Task: estimate the r2SCAN meta-GGA result for the Nb(Hf)–Ba(Hf) pair in monoclinic hafnia (#14) (remark: the host may rearrange around Ba_Hf–Nb_Hf(+1)).
Answer: metastable (+/0) charge transition level above the VBM 0.52 eV